1T-PtS₂ in P3̄m1, No. 164, neutral S vacancy | r²SCANh | total magnetic moment difference (cell with one vacancy minus perfect cell) 0.00 Bohr magnetons
Sb₈Se₃ in R3̄m, No. 166 | DFT (r2SCAN) | modulus of rigidity 18 GPa | elastic modulus (E) 46 GPa